Calculated properties

Q: What does r2SCAN give for BaPt5Ga2 (Immm)?
A: The Ba 5d PDOS at EF (states/eV/Ba atom) is 0.23, the Pt 5d PDOS at EF (states/eV/Pt atom) is 0.24, the Ga 4s PDOS at EF (states/eV/Ga atom) is 0.064 and the Ga 4p PDOS at EF (states/eV/Ga atom) is 0.23.